- zinc-blende Ge0.5Si0.5, platinum-for-silicon substitution, ordered model, charge q = 0: DFT-PBEsol (remark: rough, as its electronic state depends on the k-points; rough, as an atom is too loosely held to be harmonic; the force constants are rough) force constant k of the Pt–Ge stretch (4 nearest Ge atoms) 8.3 eV/Å²